Calculated properties

## SiO2 on the Si3N4 substrate, added Cl atom (bonded to 2 Si at 2.13 to 2.19 Å with an angle of 102°; 1.9 Å into the amorphous SiO2 from the interface) at an N vacancy with added Cl (charge 0; 1.9 Å into the amorphous SiO2 from the interface) in a stack
r2SCAN ΔSCF on HSE06 geometries results
remark: atoms' shifts narrowly missed their lab check; one small model of the interface; atoms move off their sites
Cl 2p3/2 BE vs. amorphous Si3N4 VBM (calibrated to one measured line): 200.65 eV

## sandwich of non-crystalline SiO2 between TiN(001) slabs (oxygen content raised by 1.7 atoms per nm²), Si atom (bonded to 3 O at 1.66 to 1.74 Å and 1 Ti at 2.78 Å; 1.2 Å from the defect's centre; 2.6 Å into the amorphous SiO2 from the electrode's outer plane) at an O vacancy (1.9 Å into the amorphous SiO2 from the electrode's outer plane) in a stack
r2SCAN ΔSCF results
remark: atoms' shifts narrowly missed their lab check; one small model of the interface; the shift's zero is unsure by a few tenths of an eV; the frozen core made Si's shifts 12% too large in test molecules
Si 2p core-level shift relative to the mean binding energy 3 to 5.5 Å from the metal in defect-free amorphous SiO2: -2.19 eV